DFT results

When the (101) surface of Sc4HfCu5 in P4/mmm (9.4 Å film) is calculated with DFT-r2SCAN, the average nearest-neighbor distance is 2.688 Å, the distance between the top and bottom atomic planes of the slab is 8.498 Å and the minimum nearest-neighbour distance is 2.623 Å.
When Sn$_{6}$Au$_{2}$Mn(1 0 0) in Immm, #71 (9.0 Å film) is calculated with DFT-r2SCAN, the average nearest-neighbor distance is 2.808 Å, the distance between the top and bottom atomic planes of the slab is 6.889 Å and the minimum nearest-neighbour distance is 2.759 Å.
We ran DFT-r2SCAN on Ni$_{3}$Ti$_{2}$Si$_{4}$(11-20) in P-3m1, #164 (7.6 Å film) and found that its average nearest-neighbor distance is 2.306 Å, its distance between the top and bottom atomic planes of the slab is 5.877 Å and its minimum nearest-neighbour distance is 2.268 Å.
When PbCa$_{4}$Te$_{5}$(1 0 0) in I4/mmm, #139 (6.7 Å film) is calculated with DFT-r2SCAN, the average nearest-neighbor distance is 3.140 Å, the distance between the top and bottom atomic planes of the slab is 4.813 Å and the minimum nearest-neighbour distance is 3.068 Å.
We ran DFT-r2SCAN on AlAg$_{2}$(0 1 0) in Cm, #8 (7.3 Å film) and found that its average nearest-neighbor distance is 2.709 Å, its distance between the top and bottom atomic planes of the slab is 5.798 Å and its minimum nearest-neighbour distance is 2.652 Å.
We ran DFT-r2SCAN on rock-salt ZnO(1 1 0) (7.6 Å film) and found that its average nearest-neighbor distance is 2.061 Å, its distance between the top and bottom atomic planes of the slab is 5.925 Å and its minimum nearest-neighbour distance is 2.041 Å.
When FeTlBr$_{3}$(0 1 0) in Pnma, #62 (3.8 Å film) is calculated with DFT-PBEsol, the average nearest-neighbor distance is 2.542 Å, the distance between the top and bottom atomic planes of the slab is 3.047 Å and the minimum nearest-neighbour distance is 2.395 Å.
When a two-dimensional crystal of MoNbS$_{4}$ in Pmmn, #59 (1 layer) is calculated with r2SCAN+D3(BJ), the average nearest-neighbor distance is 2.421 Å, the vertical height h between the lowest and highest atoms is 3.111 Å, the a-axis lattice constant is 3.268 Å and the b-axis lattice constant is 5.663 Å.
When In$_{2}$Ni$_{9}$La(1 0 0) in P4/mbm, #127 (4.1 Å film) is calculated with DFT-r2SCAN, the average nearest-neighbor distance is 2.452 Å, the distance between the top and bottom atomic planes of the slab is 2.550 Å and the minimum nearest-neighbour distance is 2.339 Å.
When MoVO$_{5}$(0 1 0) in Cm, #8 (3.7 Å film) is calculated with DFT-r2SCAN, the average nearest-neighbor distance is 1.714 Å, the distance between the top and bottom atomic planes of the slab is 2.404 Å and the minimum nearest-neighbour distance is 1.576 Å.
We ran DFT-PBEsol on AlAg$_{2}$Co$_{3}$(1 0 0) in C2/m, #12 (12.2 Å film) and found that its average nearest-neighbor distance is 2.478 Å, its distance between the top and bottom atomic planes of the slab is 10.93 Å and its minimum nearest-neighbour distance is 2.353 Å.
We ran DFT-HSE06 on ZrLaSbO$_{6}$(11-20) in P312, #149 (5.4 Å film) and found that its average nearest-neighbor distance is 1.955 Å, its distance between the top and bottom atomic planes of the slab is 4.552 Å and its minimum nearest-neighbour distance is 1.856 Å.